crystal; method; remark; thermochemical threshold energy at 0 K [eV]
gas-phase ion-pair formation e⁻ + GaMe2Br → GaMeBr⁺ + CH3⁻ + e⁻; PBE0-D3(BJ)//ωB97X-D3(BJ); not checked against measurements; 10.02